DFT results

| Compound | Space group | Functional | Volume per atom [Å3/atom] |
|---|---|---|---|
| ordered TiMn$_{4}$Al$_{0.75}$Ga$_{0.25}$ | P$\bar{4}$3m, cubic | PET-OMat-S (machine-learned potential) | 12.4 |
| HfZrS4 | C2/c | r²SCAN+D3(BJ) | 22.4 |
| Pb$_{4}$SnSeTe$_{4}$ | I4mm, tetragonal | r²SCAN | 33.7 |
| Ca2PbBr6 | P-31m | GGA-PBEsol | 33.0 |
| AgAu3C4N4S4 | P1 | r²SCAN | 19.3 |
| ordered CuInSe$_{0.5}$S$_{1.5}$ | C2, monoclinic | PET-OMat-S (machine-learned potential) | 22.6 |
| ordered MnAl$_{0.5}$Ga$_{2.5}$ | C222, orthorhombic | SevenNet-0 (machine-learned potential) | 15.0 |
| Si$_{3}$C$_{2}$ | Imm2, orthorhombic | LDA | 11.7 |
| Ta$_{6}$OsRu | C2/m, monoclinic | MACE-MPA-0 (machine-learned potential) | 17.0 |
| ordered Cu$_{2}$HgGeTe$_{3.5}$S$_{0.5}$ | P1, triclinic | r²SCAN | 27.5 |
| LiTiSi$_{2}$O$_{6}$ clinopyroxene | C2/c, monoclinic | HSE06 | 10.7 |
| SrPt$_{2}$GaAl | I$\bar{4}$m2, tetragonal | MACE-MPA-0 (machine-learned potential) | 20.4 |